[PET-OMat-S+D3(BJ) (machine-learned potential)] W2SSe3 (P3m1, No. 156), neutral Se monovacancy (site 1 of 3), 24-atom cell, μ_i = μ_i(pure element): energy of formation = 3.28 eV
[PBEsol] Cs3BrI2 (Cmmm), neutral I vacancy, 24-atom cell, from the pure elements: energy of formation = 3.78 eV
[r2SCAN] FeCaP2O7 (P-1, No. 2), neutral O self-interstitial, 44-atom cell, μ_i = μ_i(pure element) (remark: doubtful: it includes the strain energy of another functional's geometry): energy of formation = -0.80 eV
[WC] hcp Al, neutral interstitial H atom, 48-atom cell, μ_i = μ_i(pure element) (remark: doubtful: it includes the strain energy of another functional's geometry): energy of formation = 0.61 eV
[WC] ZnHg3Se2Te2 (P1, No. 1), neutral antisite Te on the Zn sublattice, 32-atom cell, μ_i = μ_i(pure element) (remark: doubtful: it includes the strain energy of another functional's geometry): energy of formation = 1.96 eV
[LDA] GeSSe (P3m1, No. 156), neutral Se monovacancy (site 1 of 2), 24-atom cell, μ_i = μ_i(pure element) (remark: doubtful: it includes the strain energy of another functional's geometry): energy of formation = 0.80 eV
[PBE] ZnCd5SSe5 (P3m1, No. 156), neutral antisite Zn on the Se sublattice (site 2 of 5), 36-atom cell, μ_i = μ_i(pure element): energy of formation = 3.62 eV
[SevenNet-l3i5+D3(BJ) (machine-learned potential)] AlIn4P3Sb2 (Cm, No. 8), neutral P monovacancy (site 2 of 3), 30-atom cell, μ_i = μ_i(pure element): energy of formation = 2.09 eV